DFT results

We ran r2SCAN meta-GGA on Ga4GeS7 (space group No. 7) (remark: signs depend on the cell's orientation) and found that its SHG tensor component d33 is 7.18 pm/V, its SHG tensor component d31 is -5.47 pm/V, its SHG tensor component d32 is -4.12 pm/V, its SHG tensor component d11 is 1.39 pm/V, its SHG tensor component d13 is 0.54 pm/V and its SHG tensor component d12 is 0.24 pm/V.